Computed values

We ran LDA on Ag1 Al1 Ge1 S4 in No. 82 and found that its lowest optical-branch frequency at the BZ center (negative for an imaginary mode) is 66.24 cm⁻¹.

We ran PBEsol on Al3 As2 N1 in No. 36 and found that its mean atomic volume is 17.6 Å³ per atom.